At the r2SCAN+rVV10//rev-vdW-DF2 level, adsorbed BH2Cl on Rh(211) (remark: the same calculation in rev-vdW-DF2 missed its lab check; the slab's lower magnetic state isn't used) shows an adsorption energy (negative if bound) of -2.92 eV and a formation energy (against BH3(g), HCl(g) and H2(g)) of -3.86 eV.
At the HSE06-D3(BJ)//r2SCAN+rVV10 level, the reaction Si-H* + Si2Cl6 → Si-Si(SiCl3)Cl2* + HCl (ligand exchange on a hydrogen-ended surface; SiCl3 = trichlorosilyl) on Si(111), with one H on each top Si atom (1.15 nm² cell) (remark: its k-points omit Γ, so the gap may be too wide) shows a lowest unoccupied level of the slab (after the step, with any gaseous product gone, relative to vacuum) of -3.89 eV.